Relaxed structures from a DFT study of an O vacancy near the interface of amorphous HfO2 on monolayer MoS2

They can include metastable forms and reference structures, such as a clean host or a free molecule. Learned potentials proposed many of the starting structures, and made any amorphous part.

A periodic cell (H8Hf46Mo16O95S32, charge +2), relaxed in HSE06+D3(BJ):
197
Lattice="12.6898 0 0 0 10.9897 0 0 0 19.6023" pbc="T T T"
S 7.58 1.244 1.543
S 5.997 3.989 1.538
S 9.192 3.991 1.546
S 12.364 3.986 1.542
S 1.252 6.748 1.538
S 10.778 6.745 1.528
S 7.59 6.756 1.542
S 12.367 9.506 1.54
S 1.242 1.232 1.57
S 4.401 1.243 1.555
S 10.776 1.254 1.579
S 2.824 3.982 1.553
S 4.4 6.753 1.554
S 2.836 9.503 1.557
S 5.989 9.491 1.587
S 9.175 9.505 1.574
Mo 2.826 0.332 3.11
Mo 5.995 0.341 3.095
Mo 9.164 0.345 3.091
Mo 12.358 0.324 3.108
Mo 1.247 3.07 3.097
Mo 4.417 3.077 3.084
Mo 7.588 3.082 3.068
Mo 10.776 3.096 3.095
Mo 2.831 5.821 3.08
Mo 6.005 5.827 3.071
Mo 9.178 5.835 3.064
Mo 12.36 5.828 3.07
Mo 1.252 8.573 3.081
Mo 4.408 8.572 3.103
Mo 7.583 8.568 3.09
Mo 10.783 8.572 3.066
S 1.236 1.241 4.642
S 4.415 1.256 4.637
S 7.576 1.266 4.624
S 10.749 1.259 4.628
S 2.842 3.997 4.626
S 6.01 4 4.606
S 9.171 4.013 4.61
S 12.361 4.018 4.62
S 1.253 6.738 4.616
S 4.422 6.728 4.618
S 7.593 6.737 4.61
S 10.764 6.741 4.597
S 2.823 9.48 4.64
S 6.001 9.49 4.638
S 9.183 9.47 4.589
S 12.362 9.468 4.611
H 8.968 10.135 6.668
H 11.326 7.544 6.922
H 8.998 3.419 7.103
O 2.445 2.047 7.232
O 12.044 2.6 7.331
O 11.918 10.696 7.293
O 9.147 10.795 7.341
H 6.269 5.477 7.407
O 12.168 7.604 7.381
Hf 10.718 1.207 7.498
O 6.677 6.348 7.527
O 1.584 4.808 7.602
O 3.594 6.71 7.63
O 5.298 3.951 7.782
O 4.268 9.867 7.846
O 8.939 2.859 7.892
O 1.887 9.846 8.032
O 5.135 1.147 8.275
Hf 1.017 2.905 8.314
Hf 3.578 4.825 8.264
O 11.03 5.048 8.316
Hf 3.07 0.579 8.362
Hf 0.1 5.891 8.532
O 7.537 9.035 8.48
Hf 12.653 9.356 8.478
Hf 6.553 2.649 8.62
Hf 3.229 8.294 8.662
Hf 5.944 10.266 8.853
O 1.282 7.57 9.107
Hf 7.192 7.101 9.212
O 7.462 0.713 9.25
O 1.035 1.199 9.342
O 10.426 0.756 9.406
O 9.1 6.478 9.396
O 10.707 8.906 9.441
Hf 9.078 10.106 9.391
O 7.483 4.431 9.518
Hf 9.606 4.452 9.55
O 2.986 3.299 9.583
O 5.281 8.151 9.563
O 0.597 4.323 9.897
O 3.657 5.677 10.157
O 3.114 0.222 10.397
O 12.178 6.563 10.421
O 5.943 2.604 10.492
O 11.112 3.237 10.55
O 0.499 9.739 10.463
O 3.05 8.396 10.818
O 5.718 10.629 10.787
Hf 10.201 7.397 10.905
O 8.445 8.589 10.855
O 8.536 2.702 11.024
O 6.495 6.275 11.024
Hf 1.167 0.598 11.22
Hf 0.883 7.917 11.209
Hf 10.261 1.616 11.263
O 10.262 5.38 11.348
Hf 4.649 7.07 11.285
O 8.838 10.983 11.302
Hf 7.054 1.109 11.393
Hf 2.939 4.128 11.41
Hf 6.847 4.225 11.499
Hf 12.183 4.71 11.567
Hf 3.999 10.259 11.927
O 1.456 5.569 11.99
O 12.004 0.811 12.117
O 1.741 2.457 12.102
O 11.654 8.24 12.111
O 4.889 4.325 12.234
O 5.226 8.67 12.529
Hf 8.266 9.371 12.757
O 2.078 10.56 12.777
O 4.544 0.74 13.049
O 6.851 2.501 13.014
O 8.216 4.742 12.97
O 9.272 7.445 12.983
O 3.752 6.624 13.084
O 1.547 8.039 13.092
O 7.111 10.929 13.155
O 9.868 1.752 13.272
O 12.295 3.702 13.448
O 9.979 9.901 13.489
O 2.827 4.178 13.666
O 12.274 6.288 13.822
Hf 11.287 0.382 14.02
Hf 1.829 6.193 14.003
Hf 11.031 7.995 14.028
Hf 1.311 2.854 14.088
Hf 8.557 3.052 14.149
O 6.089 6.056 14.06
Hf 4.988 7.774 14.347
Hf 5.918 0.97 14.423
Hf 4.717 4.577 14.389
Hf 8.102 6.333 14.359
O 7.223 8.375 14.436
Hf 1.559 9.513 14.48
O 12.239 9.592 14.525
O 0.532 1.053 14.855
O 3.561 9.203 14.871
O 4.808 2.61 15.133
O 10.101 6.284 15.192
O 10.275 3.404 15.347
Hf 11.666 4.91 15.27
O 7.937 4.57 15.404
O 1.039 4.69 15.356
O 3.581 6.059 15.4
O 7.557 1.836 15.463
O 1.314 7.621 15.463
O 5.72 10.44 15.724
O 10.383 0.769 15.759
O 10.051 8.726 15.844
O 2.195 2.605 16.003
O 5.508 4.733 16.419
O 5.294 7.858 16.373
O 7.907 6.875 16.491
Hf 7.175 8.867 16.55
O 1.638 9.898 16.625
O 8.242 10.513 16.687
O 12.043 6.345 16.849
Hf 4.006 9.678 16.848
Hf 1.265 0.951 16.973
Hf 10.593 2.338 17.088
Hf 4.253 2.524 17.071
O 12.071 3.681 17.123
O 3.454 0.632 17.247
Hf 7.416 4.954 17.246
Hf 10.253 7.207 17.157
Hf 0.951 7.792 17.341
Hf 10.384 10.295 17.263
Hf 7.681 1.348 17.409
Hf 1.409 4.075 17.387
Hf 4.036 6.179 17.384
O 12.025 0.7 17.539
O 8.596 3.18 17.605
O 3.471 4.198 17.833
O 3.136 8.09 17.789
O 11.725 8.674 17.829
O 1.843 6.027 17.876
O 5.926 2.045 17.962
O 5.844 9.669 18.081
O 9.01 8.67 18.189
O 9.552 0.924 18.276
O 9.231 5.704 18.266
O 1.47 2.355 18.373
O 5.902 5.975 18.482
H 9.641 5.098 18.888
H 5.851 9.463 19.023
H 8.898 8.684 19.146
H 6.116 6.415 19.309

A periodic cell (H8Hf46Mo16O95S32, charge +1, net moment 1 μB), relaxed in HSE06+D3(BJ):
197
Lattice="12.6898 0 0 0 10.9897 0 0 0 19.6023" pbc="T T T"
S 7.637 1.351 1.532
S 6.05 4.094 1.541
S 9.251 4.089 1.544
S 12.422 4.088 1.549
S 1.314 6.842 1.538
S 7.638 6.848 1.528
S 10.833 6.835 1.518
S 2.901 9.606 1.548
S 9.236 9.61 1.549
S 12.43 9.604 1.521
S 1.309 1.347 1.56
S 4.462 1.352 1.558
S 10.835 1.36 1.567
S 2.884 4.089 1.57
S 4.456 6.86 1.569
S 6.05 9.602 1.565
Mo 10.842 8.672 3.045
Mo 2.886 0.436 3.103
Mo 6.057 0.44 3.089
Mo 9.225 0.445 3.076
Mo 12.416 0.424 3.09
Mo 1.304 3.175 3.106
Mo 4.477 3.181 3.095
Mo 7.647 3.186 3.066
Mo 10.831 3.195 3.096
Mo 2.889 5.927 3.093
Mo 6.062 5.931 3.074
Mo 9.232 5.934 3.057
Mo 12.416 5.929 3.071
Mo 1.312 8.674 3.07
Mo 4.474 8.684 3.099
Mo 7.64 8.672 3.07
S 1.289 1.335 4.632
S 10.805 1.347 4.62
S 4.477 1.352 4.636
S 7.641 1.364 4.615
S 2.9 4.099 4.639
S 6.073 4.105 4.612
S 9.227 4.115 4.61
S 12.412 4.119 4.627
S 1.306 6.847 4.618
S 4.484 6.843 4.624
S 7.652 6.847 4.602
S 10.814 6.847 4.583
S 2.882 9.585 4.631
S 6.07 9.594 4.632
S 9.244 9.568 4.565
S 12.419 9.567 4.592
H 8.997 10.116 6.662
H 11.304 7.478 6.916
H 8.995 3.397 7.122
O 2.469 2.024 7.231
O 12.051 2.566 7.336
O 11.895 10.661 7.28
O 9.139 10.779 7.342
H 6.278 5.431 7.43
O 12.15 7.545 7.367
Hf 10.714 1.187 7.518
O 6.697 6.297 7.548
O 1.585 4.761 7.611
O 3.612 6.637 7.65
O 5.306 3.893 7.803
O 4.28 9.812 7.839
O 8.936 2.822 7.9
O 1.887 9.789 7.992
Hf 3.075 0.526 8.339
O 5.143 1.1 8.279
Hf 1.026 2.857 8.326
Hf 3.58 4.751 8.282
O 11.003 5.002 8.314
Hf 12.647 9.305 8.437
Hf 0.083 5.827 8.538
O 7.538 8.992 8.476
Hf 3.228 8.241 8.646
Hf 6.563 2.6 8.659
Hf 5.954 10.226 8.853
O 1.276 7.515 9.074
Hf 7.189 7.059 9.241
O 7.472 0.677 9.251
O 1.048 1.125 9.311
O 10.431 0.723 9.418
O 9.092 6.426 9.403
O 10.7 8.857 9.422
Hf 9.082 10.067 9.388
O 2.96 3.224 9.595
O 7.479 4.378 9.56
Hf 9.603 4.403 9.571
O 5.282 8.092 9.57
O 0.552 4.264 9.883
O 3.689 5.568 10.179
O 3.147 0.174 10.362
O 12.175 6.52 10.421
O 0.477 9.694 10.413
O 5.944 2.546 10.532
O 11.099 3.193 10.578
O 3.044 8.317 10.781
O 8.432 8.535 10.835
O 5.764 10.572 10.79
Hf 10.195 7.347 10.906
O 8.536 2.643 11.032
O 6.489 6.219 11.067
Hf 1.181 0.543 11.199
Hf 0.863 7.893 11.171
Hf 10.272 1.568 11.298
Hf 4.627 7.002 11.283
O 8.851 10.926 11.302
Hf 7.08 1.062 11.428
Hf 2.952 4.019 11.444
O 10.251 5.337 11.356
Hf 6.86 4.16 11.554
Hf 12.182 4.669 11.604
Hf 4.033 10.214 11.903
O 1.488 5.449 11.966
O 12.022 0.734 12.112
O 1.741 2.358 12.114
O 11.633 8.204 12.109
O 4.896 4.242 12.29
O 5.23 8.613 12.497
Hf 8.252 9.292 12.742
O 2.103 10.415 12.651
O 8.217 4.675 13.037
O 9.25 7.384 12.97
O 1.525 7.947 13.033
O 4.589 0.67 13.052
O 6.9 2.436 13.058
O 3.761 6.564 13.115
O 7.15 10.876 13.181
O 9.87 1.68 13.301
O 12.269 3.572 13.42
O 9.973 9.814 13.474
O 2.798 4.061 13.677
O 12.225 6.148 13.673
Hf 11.28 0.233 14.003
Hf 1.819 6.119 13.97
Hf 11.034 7.872 14.027
Hf 1.281 2.735 14.137
O 6.04 5.976 14.174
Hf 8.61 3.015 14.267
Hf 5.017 7.757 14.335
Hf 5.955 0.921 14.447
Hf 4.671 4.488 14.424
Hf 8.064 6.285 14.387
O 7.19 8.328 14.39
Hf 1.562 9.46 14.406
O 12.232 9.442 14.529
O 0.858 0.701 14.716
O 3.558 9.164 14.817
O 4.81 2.522 15.127
O 10.022 6.183 15.134
Hf 11.601 4.812 15.221
O 0.987 4.617 15.312
O 3.493 5.887 15.443
O 1.397 7.556 15.38
O 7.582 1.823 15.535
O 10.274 3.256 15.498
O 7.876 4.541 15.505
O 10.514 0.632 15.749
O 5.725 10.336 15.665
O 9.94 8.725 15.838
O 2.255 2.544 16.052
O 5.257 7.838 16.354
O 12.004 6.571 16.453
O 7.873 6.952 16.469
O 5.327 4.531 16.57
Hf 7.125 8.93 16.554
O 1.658 9.74 16.585
Hf 1.295 0.781 16.817
Hf 3.943 9.544 16.828
O 8.177 10.575 16.98
Hf 11.25 2.163 17.123
Hf 4.276 2.482 17.077
Hf 10.181 7.168 17.107
O 11.88 4.133 17.207
Hf 0.853 7.756 17.236
O 3.368 0.557 17.278
Hf 1.262 4.009 17.281
Hf 7.245 5.082 17.317
Hf 10.329 10.229 17.275
Hf 3.84 6.036 17.42
O 12.138 0.226 17.468
Hf 7.767 1.564 17.502
O 1.669 5.952 17.818
O 3.072 7.96 17.77
O 5.826 1.6 17.909
O 11.629 8.553 17.878
O 3.274 4.023 17.979
O 0.614 2.278 18.092
O 7.9 3.442 18.102
O 5.71 9.478 18.116
O 9.764 1.237 18.157
O 9.184 5.711 18.231
O 8.981 8.601 18.213
O 5.695 6.082 18.497
H 5.87 10.332 18.533
H 9.564 4.963 18.696
H 5.866 6.806 19.104
H 8.873 8.525 19.164

A periodic cell (H8Hf46Mo16O95S32), relaxed in HSE06+D3(BJ):
197
Lattice="12.6898 0 0 0 10.9897 0 0 0 19.6023" pbc="T T T"
S 1.322 1.462 1.536
S 4.471 1.477 1.522
S 7.65 1.465 1.497
S 2.896 4.202 1.538
S 6.068 4.199 1.515
S 9.276 4.193 1.529
S 12.433 4.19 1.526
S 7.66 6.949 1.49
S 10.848 6.935 1.487
S 1.324 6.958 1.496
S 4.469 6.978 1.523
S 2.912 9.731 1.504
S 6.065 9.738 1.532
S 9.26 9.721 1.511
S 12.451 9.722 1.485
S 10.856 1.472 1.562
Mo 6.062 0.567 3.046
Mo 9.225 0.554 3.04
Mo 7.66 3.299 3.031
Mo 2.902 6.041 3.042
Mo 6.07 6.043 3.026
Mo 9.245 6.037 3.026
Mo 12.435 6.037 3.03
Mo 1.33 8.789 3.021
Mo 4.484 8.806 3.043
Mo 7.643 8.778 3.014
Mo 10.872 8.777 2.998
Mo 12.438 0.524 3.06
Mo 2.901 0.555 3.061
Mo 1.322 3.289 3.073
Mo 4.485 3.298 3.055
Mo 10.842 3.306 3.08
S 7.66 6.961 4.546
S 10.836 6.961 4.535
S 9.258 9.665 4.502
S 12.444 9.667 4.542
S 1.311 1.449 4.585
S 10.811 1.44 4.596
S 4.489 1.471 4.589
S 7.647 1.477 4.571
S 2.92 4.223 4.594
S 6.085 4.224 4.564
S 9.235 4.224 4.579
S 12.435 4.234 4.589
S 1.329 6.963 4.561
S 4.498 6.965 4.56
S 2.901 9.701 4.575
S 6.083 9.711 4.569
H 8.967 10.108 6.605
H 11.49 7.479 6.693
H 8.919 3.363 7.085
O 2.466 1.987 7.267
H 6.281 5.423 7.346
O 9.136 10.714 7.338
O 11.907 10.659 7.314
Hf 10.691 1.163 7.433
O 12.019 2.554 7.388
O 12.197 7.536 7.351
O 1.58 4.727 7.614
O 6.678 6.276 7.564
O 3.616 6.611 7.667
O 5.303 3.854 7.812
O 8.886 2.822 7.89
O 4.27 9.788 7.876
O 1.883 9.764 8.044
O 5.13 1.072 8.323
Hf 1.013 2.827 8.322
Hf 3.577 4.724 8.251
O 11.003 4.982 8.313
Hf 3.071 0.502 8.369
Hf 12.64 9.281 8.433
Hf 0.08 5.808 8.498
O 7.523 8.957 8.502
Hf 6.558 2.574 8.652
Hf 3.227 8.211 8.66
Hf 5.945 10.195 8.873
O 1.282 7.471 9.1
Hf 7.183 7.022 9.241
O 7.461 0.637 9.266
O 10.383 0.725 9.375
O 1.041 1.115 9.352
O 9.091 6.398 9.399
O 10.71 8.837 9.441
Hf 9.082 10.041 9.364
Hf 9.594 4.373 9.541
O 2.977 3.203 9.598
O 7.469 4.363 9.572
O 5.276 8.06 9.591
O 0.559 4.242 9.877
O 3.685 5.556 10.175
O 3.118 0.14 10.416
O 12.162 6.484 10.402
O 0.485 9.652 10.443
O 5.954 2.519 10.544
O 11.093 3.164 10.561
O 3.039 8.299 10.811
O 8.436 8.498 10.846
O 5.733 10.555 10.815
Hf 10.19 7.316 10.9
O 8.532 2.613 11.029
O 6.494 6.195 11.089
Hf 1.155 0.492 11.213
Hf 0.864 7.832 11.163
Hf 10.261 1.532 11.261
O 10.242 5.304 11.348
Hf 4.633 6.975 11.291
O 8.849 10.888 11.301
Hf 7.08 1.029 11.431
Hf 2.97 4.012 11.417
Hf 6.871 4.131 11.556
Hf 12.171 4.638 11.558
Hf 4.014 10.189 11.943
O 1.478 5.428 11.967
O 12.002 0.722 12.125
O 1.748 2.336 12.11
O 11.645 8.155 12.112
O 4.905 4.216 12.283
O 5.235 8.593 12.503
Hf 8.244 9.253 12.743
O 2.071 10.46 12.784
O 9.262 7.349 12.982
O 1.568 7.883 13.029
O 4.582 0.622 13.107
O 6.902 2.393 13.08
O 8.225 4.634 13.057
O 3.785 6.528 13.138
O 7.145 10.839 13.191
O 9.833 1.644 13.281
O 12.271 3.582 13.408
O 9.958 9.775 13.493
O 2.811 4.057 13.662
O 12.246 6.165 13.736
Hf 11.223 0.257 14.023
Hf 1.826 6.06 13.978
Hf 11.029 7.886 14.029
Hf 1.284 2.752 14.063
O 6.061 5.938 14.186
Hf 8.592 2.97 14.291
Hf 5.054 7.729 14.339
Hf 4.682 4.467 14.428
Hf 8.08 6.249 14.402
O 7.204 8.285 14.401
Hf 1.578 9.309 14.42
Hf 5.971 0.878 14.479
O 12.263 9.483 14.479
O 3.579 9.113 14.841
O 0.44 1.047 14.94
O 4.806 2.49 15.107
Hf 11.583 4.81 15.229
O 10.042 6.185 15.159
O 0.969 4.539 15.311
O 10.332 3.18 15.434
O 1.362 7.476 15.406
O 7.92 4.508 15.528
O 3.47 5.824 15.46
O 7.582 1.776 15.584
O 5.749 10.285 15.708
O 10.436 0.578 15.792
O 9.993 8.693 15.87
O 2.229 2.496 16.042
O 5.262 7.774 16.348
O 5.337 4.499 16.545
O 7.897 6.913 16.482
O 1.629 9.71 16.543
O 12.017 6.467 16.569
Hf 7.133 8.87 16.624
Hf 1.312 0.735 16.861
Hf 3.976 9.51 16.855
Hf 11.184 2.054 17.136
Hf 4.265 2.467 17.056
O 11.896 4.014 17.141
O 8.188 10.522 17.051
Hf 10.192 7.112 17.157
O 3.364 0.509 17.257
Hf 1.272 3.989 17.294
Hf 7.256 5.037 17.346
Hf 0.853 7.704 17.29
Hf 10.318 10.15 17.325
Hf 3.857 6.008 17.435
O 12.111 0.181 17.47
Hf 7.711 1.502 17.576
O 3.053 7.934 17.741
O 1.686 5.911 17.836
O 5.777 1.595 17.895
O 11.641 8.514 17.894
O 0.59 2.219 18.026
O 3.274 3.993 17.958
O 7.883 3.384 18.095
O 5.717 9.33 18.136
O 9.75 1.268 18.191
O 9.196 5.639 18.225
O 8.988 8.534 18.242
O 5.7 6.015 18.486
H 9.513 5.004 18.877
H 5.872 9.781 18.978
H 8.884 8.503 19.201
H 5.816 6.513 19.302

A periodic cell (H16Hf92Mo32O191S64, charge +2), relaxed in HSE06+D3(BJ):
395
Lattice="12.6898 10.9897 0 -12.6898 10.9897 0 0 0 19.6023" pbc="T T T"
S -1.943 6.844 1.525
S 1.228 6.849 1.543
S -5.128 6.858 1.533
S -9.88 9.615 1.542
S -0.348 9.615 1.526
S -5.134 12.355 1.544
S 5.97 15.087 1.546
S 1.224 17.837 1.536
S -0.367 20.598 1.532
S 1.214 1.356 1.567
S -3.526 4.095 1.559
S -0.359 4.094 1.559
S 2.796 4.097 1.578
S 4.374 6.869 1.585
S 7.552 6.866 1.563
S -6.724 9.615 1.563
S -3.538 9.627 1.554
S 2.818 9.614 1.555
S 5.967 9.607 1.588
S 9.118 9.625 1.613
S 1.222 12.347 1.561
S 4.383 12.347 1.565
S 7.556 12.348 1.56
S -8.313 12.354 1.559
S -1.942 12.363 1.579
S 10.736 12.355 1.592
S -6.724 15.097 1.558
S -3.527 15.094 1.573
S -0.36 15.09 1.556
S 2.798 15.084 1.567
S -1.953 17.835 1.551
S 4.375 17.852 1.555
Mo -0.364 0.431 3.102
Mo -1.946 3.204 3.113
Mo 1.216 3.183 3.115
Mo -6.714 5.941 3.071
Mo -3.543 5.945 3.067
Mo -0.36 5.939 3.077
Mo 2.8 5.935 3.1
Mo 5.973 5.939 3.097
Mo -8.302 8.69 3.088
Mo -5.137 8.684 3.071
Mo -1.935 8.682 3.05
Mo 1.225 8.683 3.072
Mo 4.384 8.694 3.115
Mo 7.539 8.68 3.116
Mo -9.892 11.434 3.101
Mo -6.72 11.439 3.092
Mo -3.55 11.446 3.089
Mo -0.36 11.424 3.095
Mo 2.798 11.436 3.106
Mo 5.969 11.439 3.11
Mo 9.133 11.451 3.118
Mo -8.301 14.179 3.102
Mo -5.132 14.184 3.084
Mo -1.942 14.194 3.111
Mo 1.217 14.176 3.108
Mo 4.391 14.18 3.096
Mo 7.559 14.187 3.084
Mo -3.547 16.935 3.092
Mo -0.36 16.928 3.082
Mo 2.805 16.925 3.086
Mo -1.942 19.669 3.076
Mo 1.224 19.671 3.067
S 1.209 1.342 4.64
S -3.549 4.13 4.625
S -0.361 4.132 4.637
S 2.812 4.107 4.646
S 7.558 6.849 4.637
S -5.128 6.86 4.604
S -1.96 6.86 4.591
S 1.22 6.857 4.622
S 4.389 6.851 4.638
S -9.891 9.59 4.624
S -6.711 9.599 4.629
S -3.534 9.577 4.573
S -0.357 9.576 4.593
S 2.788 9.598 4.637
S 9.153 9.578 4.606
S -8.302 12.345 4.638
S -1.964 12.346 4.631
S 1.206 12.337 4.636
S -5.139 12.357 4.628
S 4.384 12.356 4.643
S 7.544 12.372 4.646
S 10.729 12.351 4.644
S -6.71 15.097 4.628
S -3.548 15.106 4.632
S -0.356 15.119 4.636
S 2.816 15.102 4.636
S 5.98 15.112 4.617
S -1.954 17.843 4.613
S 1.231 17.846 4.616
S 4.398 17.843 4.615
S -0.349 20.563 4.601
S 5.965 9.608 4.662
H 9.036 10.085 6.701
H -3.674 10.171 6.66
H -1.4 7.459 6.915
H -1.359 18.459 6.918
H -3.692 3.391 7.116
H -3.694 14.431 7.121
O -0.781 10.709 7.248
O 2.499 13.034 7.196
O -10.211 13.067 7.228
O -0.653 2.582 7.345
O -0.541 7.549 7.335
O 11.903 10.686 7.259
O -3.527 10.829 7.344
O -0.617 13.602 7.316
O -0.503 18.55 7.348
H 6.28 5.453 7.412
O 9.157 10.755 7.379
O 6.737 6.3 7.531
Hf -1.951 12.223 7.522
Hf 10.707 12.186 7.531
H 6.323 16.438 7.46
O 1.586 4.785 7.613
O -5.971 6.325 7.575
O 1.627 15.793 7.601
O 3.629 6.625 7.654
O 3.648 17.659 7.663
O 4.318 9.815 7.816
O -8.377 9.854 7.828
O -7.364 14.909 7.805
O 5.348 14.893 7.805
O 1.911 9.812 7.938
O 8.94 13.799 7.888
O -3.744 13.868 7.907
O -10.776 9.828 7.967
O 5.195 12.084 8.248
Hf 1.014 2.884 8.33
Hf 3.583 4.737 8.292
O -1.678 5.047 8.312
Hf 3.113 11.53 8.295
Hf -9.594 11.559 8.319
O -7.514 12.136 8.265
Hf 1.062 13.879 8.295
Hf 3.623 15.761 8.282
O -1.64 16.052 8.328
Hf -0.028 9.322 8.368
Hf -0.019 20.319 8.403
Hf 0.102 5.859 8.548
O -5.126 9.039 8.471
O 7.587 8.961 8.541
Hf -9.428 8.281 8.635
Hf 3.246 8.253 8.603
Hf 6.602 13.588 8.646
Hf 0.14 16.861 8.55
Hf -6.095 13.632 8.656
Hf 5.996 10.211 8.839
Hf -6.705 10.276 8.841
O 1.286 7.558 9.043
O 1.306 18.559 9.077
O -5.186 11.715 9.248
O 1.058 1.151 9.309
Hf 7.218 7.008 9.25
Hf -5.474 7.114 9.253
O 7.513 11.648 9.268
O 1.058 12.15 9.275
O -3.584 6.458 9.424
O -1.977 8.874 9.387
Hf 9.126 10.047 9.43
Hf -3.571 10.101 9.386
O -2.221 11.747 9.425
O 10.465 11.709 9.436
O -3.547 17.464 9.425
O -1.949 19.84 9.429
O 5.31 8.079 9.547
O 2.956 3.225 9.605
Hf -3.058 4.436 9.579
O -7.382 8.139 9.582
O 2.99 14.225 9.563
Hf -3.052 15.44 9.566
O 7.514 15.363 9.556
O -5.192 15.455 9.566
O 0.541 4.287 9.865
O 0.592 15.282 9.859
O 3.74 5.537 10.188
O 3.737 16.547 10.181
O 0.435 9.746 10.324
O -9.513 11.19 10.326
O 3.159 11.185 10.304
O -0.464 6.578 10.447
O 0.46 20.738 10.363
O 5.975 13.526 10.518
O -6.708 13.583 10.529
O -1.565 14.216 10.539
O -0.442 17.567 10.462
O -1.579 3.22 10.573
O 3.064 8.319 10.72
O -4.226 8.577 10.832
O -6.884 10.617 10.783
O 5.781 10.563 10.768
O 3.075 19.307 10.768
Hf -2.454 7.38 10.907
O 8.515 8.529 10.93
O 8.559 13.622 11.027
O -4.123 13.691 11.026
Hf -2.426 18.356 10.952
O -6.177 6.23 11.058
O 6.505 6.245 11.106
Hf 0.89 7.995 11.151
Hf -11.496 11.541 11.19
Hf 1.169 11.535 11.15
Hf 0.909 18.989 11.186
O -2.406 5.374 11.349
Hf -8.041 7 11.282
Hf 4.633 7.016 11.253
O 8.91 10.924 11.343
O -3.799 10.971 11.299
Hf -2.371 12.604 11.298
Hf 10.317 12.578 11.297
Hf 7.122 12.038 11.407
Hf -5.561 12.092 11.416
Hf 3.008 14.977 11.44
O -2.408 16.351 11.36
Hf 3.006 3.997 11.475
Hf 6.888 15.144 11.535
Hf -0.469 4.693 11.616
Hf -5.796 15.189 11.569
Hf -0.454 15.689 11.577
Hf -8.626 10.21 11.846
Hf 4.029 10.221 11.844
O 1.536 5.385 11.968
O 1.553 16.379 11.983
O 1.839 2.305 12.123
O -1.026 8.296 12.112
O 1.845 13.287 12.074
O -1.011 19.293 12.138
O -0.626 0.799 12.188
O -0.638 11.791 12.178
O -7.745 15.216 12.325
O 4.936 15.214 12.289
O -7.449 8.619 12.499
O 5.174 8.609 12.511
O -10.597 10.242 12.492
O 2.055 10.25 12.461
Hf -4.409 9.331 12.741
Hf 8.32 9.313 12.809
O -4.452 4.671 13.025
O -3.382 7.43 12.958
O 1.563 7.884 13.003
O 4.536 11.66 13.021
O 6.896 13.412 13.047
O 3.798 6.495 13.097
O -8.147 11.612 13.078
O -5.798 13.449 13.05
O -4.458 15.723 13.1
O 3.808 17.516 13.116
O -3.326 18.391 13.126
O 1.548 18.875 13.069
O -5.534 10.913 13.173
O 7.132 10.861 13.162
O -2.879 12.73 13.286
O 9.841 12.71 13.28
O -0.352 14.523 13.29
O -0.332 3.609 13.373
O -2.716 9.87 13.503
O -0.453 6.188 13.648
O 9.984 9.83 13.641
O -0.494 17.099 13.577
O 2.82 4.042 13.711
O 2.835 15.012 13.683
Hf 1.802 6.082 13.966
Hf -1.616 7.986 14.021
Hf 1.839 17.065 13.955
Hf 1.362 2.621 14.143
Hf -1.498 11.387 14.102
Hf 11.223 11.398 14.108
Hf 1.386 13.567 14.094
Hf -1.506 18.984 14.085
O -6.605 5.97 14.163
O 6.108 5.991 14.237
Hf -7.606 7.744 14.333
Hf 4.966 7.71 14.315
Hf -4.151 14.036 14.284
Hf 8.578 14.008 14.28
Hf 4.683 4.504 14.434
Hf -4.576 6.296 14.363
O -5.448 8.337 14.373
O 7.195 8.348 14.416
Hf 1.601 9.461 14.353
Hf -6.767 11.915 14.436
Hf 5.914 11.936 14.389
Hf 4.687 15.491 14.414
Hf 1.656 20.481 14.382
O -0.428 9.629 14.527
Hf -4.565 17.332 14.48
O -0.344 20.68 14.456
O -10.908 11.539 14.688
O 1.707 11.542 14.652
O 3.549 9.113 14.832
O -9.126 8.999 14.893
Hf -1.065 15.63 14.973
O -2.632 6.237 15.103
O -7.873 13.532 15.138
O 4.822 13.528 15.136
Hf -1.076 4.834 15.161
O -0.204 1.733 15.345
O 0.979 4.587 15.335
O -0.213 12.83 15.325
O 0.969 15.574 15.251
O -2.374 17.235 15.337
O -2.437 3.315 15.43
O 3.5 5.933 15.431
O 1.339 7.56 15.355
O -2.479 14.256 15.42
O 3.497 16.896 15.446
O 1.036 18.445 15.41
O -4.798 4.548 15.496
O 7.552 12.774 15.547
O 5.679 10.377 15.636
O -5.168 12.858 15.562
O -4.724 15.626 15.598
O -6.957 10.334 15.656
O -2.45 11.582 15.797
O 10.164 11.618 15.761
O -2.772 8.767 15.867
O -2.314 19.693 16.047
O 2.277 2.599 16.124
O 2.283 13.593 16.077
O -7.306 7.834 16.344
O 5.202 7.828 16.363
O -0.686 6.544 16.464
O -4.751 6.94 16.454
Hf 6.924 8.974 16.512
O 7.948 7.103 16.57
Hf -5.493 8.912 16.559
O 1.62 9.713 16.617
O -7.369 15.557 16.581
O 5.371 15.561 16.555
O -10.93 9.676 16.652
Hf -11.36 11.713 16.718
Hf 1.259 11.751 16.692
Hf 3.825 9.54 16.84
Hf -8.641 9.569 16.841
Hf -1.427 2.141 16.992
Hf -1.451 13.163 17.021
O -0.806 15.263 17.017
O -0.822 4.097 17.149
Hf -2.5 7.162 17.096
Hf 4.252 13.403 17.083
Hf -8.427 13.479 17.095
Hf 0.826 7.752 17.229
O -4.565 10.604 17.151
Hf 1.285 15.007 17.222
Hf 1.249 3.996 17.299
Hf -5.395 5.081 17.316
Hf -2.41 10.245 17.323
Hf 10.224 10.334 17.303
O 8.084 10.419 17.278
O -9.302 11.547 17.292
O 3.305 11.544 17.305
Hf -2.453 18.046 17.273
Hf 1.206 18.74 17.314
Hf 3.804 6.035 17.431
O 12.1 11.022 17.396
O -0.609 11.205 17.415
Hf -5.492 16.125 17.376
Hf 3.969 16.931 17.426
Hf 7.747 12.541 17.51
Hf -4.938 12.604 17.527
O 1.654 5.941 17.817
O 3.023 7.95 17.794
O 1.853 16.891 17.755
O 3.271 18.915 17.812
O -1.077 8.533 17.887
O 5.811 12.526 17.924
O -6.88 12.587 17.927
O -0.621 18.291 17.878
O 0.54 2.197 17.979
O 3.275 4.037 18.019
O 0.517 13.311 17.966
O 3.335 14.953 18.005
O -6.907 9.452 18.126
O 5.562 9.533 18.114
O 9.765 12.312 18.14
O 7.836 14.403 18.119
O -3.455 5.662 18.207
O -3.737 8.556 18.218
O -2.929 12.39 18.16
O -4.931 14.491 18.183
O -3.608 16.726 18.373
O -6.897 6.075 18.526
O 5.646 6.138 18.522
O 9.753 8.65 18.52
H -6.705 10.294 18.547
H 5.735 10.422 18.453
H -3.052 4.927 18.674
H -3.313 16.002 18.934
H -6.732 6.833 19.09
H 5.786 6.836 19.165
H -3.894 8.502 19.163
H 9.237 8.664 19.329
